Calculated properties

According to hybrid DFT (HSE06), the (110) face of Y-Pd-In compound Y₅PdIn₄ (P4/mmm) (9.9 Å slab) has a calculated energy band gap of 0.0 eV.

At the MACE-MPA-0 (machine-learned potential) level, W5Ta4 (I4/mmm) shows a formation energy per atom of -0.1 eV per atom.

At the DFT (PBEsol) level, a Mg-for-In substitution (MgIn) in Sr-Ag-In compound Sr₃Ag₉In₂ (C2/m) (on 1 of 4 sublattice sites) shows a substitution energy E_sub of 0.0 eV.

At the DFT (PBEsol) level, a Ni-for-Zn substitution (NiZn) in Y₄ZnSe₃ (yttrium zinc selenide) (Pm3̄m) (on 1 of 4 sublattice sites) (remark: doubtful: the moment doesn't fit the electron count, so bands are partly filled on this k-mesh) shows a net spin magnetisation per cell of 1.602 Bohr magnetons and a maximum spin magnetic moment on a single atom of 0.082 Bohr magnetons.